- α-cristobalite SiO2(101) surface with 4.9 single silanols/nm², etch step (*CH2)SiF3 + HF(g) → *CH3 + SiF4(g) (HF breaking the last Si-C back bond), in-plane cell area of 1.63 nm²: r2SCAN+rVV10 Si-F distance at the transition state (a bond that the reaction forms) 1.85 Å, C-H distance at the transition state (a bond that the reaction forms) 1.30 Å, scissile F–H bond length in the transition structure 1.25 Å, scissile Si–C bond length in the transition structure 2.00 Å, TS imaginary frequency (lower bound) 726 1/cm